grain boundary diffusion of Pt along the Σ5 (210)[001] symmetric tilt grain boundary in fcc Rh by r2SCAN (remark: this method missed its lab check) → energy of substitutional Pt above the most favourable Pt configuration there 0.00 eV, energy of the Pt_Rh–V_Rh pair relative to the most stable Pt state there 1.14 eV, energy of interstitial or interstitialcy Pt above the most favourable Pt configuration there 1.24 eV